Simulation summary

Ag2TeO4 (Fddd) by r2SCAN meta-GGA → mean Bader basin volume (Ag) 18.7 Å³, mean Bader basin volume (Te) 12.8 Å³, mean Bader basin volume (O) 14.4 Å³
Ce3Pb2Sn5 intermetallic (Cmmm) by r2SCAN meta-GGA → mean Bader basin volume (Ce) 23.1 Å³, mean Bader basin volume (Pb) 30.1 Å³, mean Bader basin volume (Sn) 30.8 Å³
Y4MnOSe6 (P63mc) by r2SCAN meta-GGA → mean Bader basin volume (Y) 14.7 Å³, mean Bader basin volume (Mn) 12.2 Å³, mean Bader basin volume (O) 13.8 Å³, mean Bader basin volume (Se) 29.5 Å³
Ta3Cr8Al intermetallic (P3m1) by r2SCAN meta-GGA → mean Bader basin volume (Ta) 15.4 Å³, mean Bader basin volume (Cr) 13.1 Å³, mean Bader basin volume (Al) 10.0 Å³
LaRh2GeP (P4/nmm) by r2SCAN meta-GGA → mean Bader basin volume (La) 19.8 Å³, mean Bader basin volume (Rh) 18.0 Å³, mean Bader basin volume (Ge) 15.8 Å³, mean Bader basin volume (P) 16.3 Å³
Hf2FeRu intermetallic (P4/mmm) by r2SCAN meta-GGA → mean Bader basin volume (Hf) 13.4 Å³, mean Bader basin volume (Fe) 16.8 Å³, mean Bader basin volume (Ru) 21.3 Å³
Sr4Mg3In (P4/mmm) by r2SCAN meta-GGA → mean Bader basin volume (Sr) 24.6 Å³, mean Bader basin volume (Mg) 46.7 Å³, mean Bader basin volume (In) 49.1 Å³
barium lanthanum silicide (Ba5LaSi6) (Pnma) by r2SCAN meta-GGA → mean Bader basin volume (Ba) 33.5 Å³, mean Bader basin volume (La) 23.6 Å³, mean Bader basin volume (Si) 31.9 Å³
AuF (P21/m) by r2SCAN+rVV10 → mean Bader basin volume (Au) 17.8 Å³, mean Bader basin volume (F) 11.4 Å³
lanthanum rhodium aluminum germanide (LaRhAl4Ge2) (P4/mmm) by r2SCAN meta-GGA → mean Bader basin volume (La) 22.5 Å³, mean Bader basin volume (Rh) 37.5 Å³, mean Bader basin volume (Al) 8.5 Å³, mean Bader basin volume (Ge) 27.8 Å³
Ba8In2Sn (C2/m) by r2SCAN meta-GGA → mean Bader basin volume (Ba) 39.2 Å³, mean Bader basin volume (In) 66.7 Å³, mean Bader basin volume (Sn) 69.4 Å³
rubidium silver copper telluride (RbAg2CuTe2) (C2/m) by r2SCAN+rVV10 → mean Bader basin volume (Rb) 28.7 Å³, mean Bader basin volume (Ag) 20.5 Å³, mean Bader basin volume (Cu) 15.6 Å³, mean Bader basin volume (Te) 38.1 Å³
MoNiB (P21/m) by r2SCAN meta-GGA → mean Bader basin volume (Mo) 12.3 Å³, mean Bader basin volume (Ni) 9.8 Å³, mean Bader basin volume (B) 8.6 Å³
Ru3AuAl4 intermetallic (Pmmm) by r2SCAN meta-GGA → mean Bader basin volume (Ru) 22.3 Å³, mean Bader basin volume (Au) 22.2 Å³, mean Bader basin volume (Al) 5.2 Å³
La2Mg4CoPd intermetallic (Amm2) by r2SCAN meta-GGA → mean Bader basin volume (La) 27.4 Å³, mean Bader basin volume (Mg) 13.1 Å³, mean Bader basin volume (Co) 40.0 Å³, mean Bader basin volume (Pd) 41.3 Å³
MoPt2Ge2Si (Pmc21) by r2SCAN meta-GGA → mean Bader basin volume (Mo) 14.8 Å³, mean Bader basin volume (Pt) 19.5 Å³, mean Bader basin volume (Ge) 14.1 Å³, mean Bader basin volume (Si) 11.2 Å³